crystal & space group & functional & a-axis plasma energy ħω_p [eV] & plasma frequency for light polarized along b [eV] & c-axis plasma frequency [eV] & largest plasma energy ħω_p along any direction [eV] \\
\hline
Se$_{3}$Zr$_{2}$ & C2/m, no. 12 & r2SCAN+rVV10 & 3.66 & 4.13 & 3.05 & 4.13 \\
FMoO$_{2}$ & P3$_{1}$21, no. 152 & r2SCAN+rVV10 & 4.25 & 4.25 & 3.52 & 4.25 \\